Calculated properties

We ran GFN1-xTB (tight binding) on N substituting for O (4-fold site) in Ti3O4 (I4/mmm) (1 in 20) and found that its average DOS within approximately ±0.4 eV of the Fermi level is 1.849 states/eV per atom.
When a neutral vacant iron site (VFe) in GdFeSi (No. 129) (24-atom host supercell) is calculated with PBEsol+DMFT, the largest lasting magnetic moment of any d shell in the paramagnetic regime is 0.354 Bohr magnetons and the max. instantaneous d moment is 1.739 Bohr magnetons.